[mBEEF] rock-salt CdS (Fm-3m, #225), +4.5% uniaxial strain along [001]: computed band gap = 0.6 eV [observed: unstrained CdS (P63mc): band gap 2.42 eV (bulk)]
[PBEsol] NiPtAl2 (P4/mmm, #123), +1.6% uniaxial strain along [001]: volume = 13 Å³/atom
[LDA] CuAu-ordered CuInS2: lowest optical phonon at the zone centre (negative if imaginary) = 68.40 cm⁻¹
[r2SCAN] Zr2Ti2PdPt3Si4 (Fmm2): formation energy = -1.0 eV/atom
[PBEsol+D3] alpha-MgCl2 (R-3m, #166), +1.8% shear strain between [1-100] and [11-20] (remark: without LO-TO splitting): highest zone-center phonon = 362 cm-1
[LDA] NiAgAl4 (P4/mmm): volume = 16 Å³/atom
[PET-MAD-S 1.6 (machine-learned potential)] Ru3As7P5 (P1, #1): volume = 18 Å³/atom
[HSE06] CdAlGaSe3Te (P1, #1), +3% biaxial strain in the (100) plane: computed band gap = 2.4 eV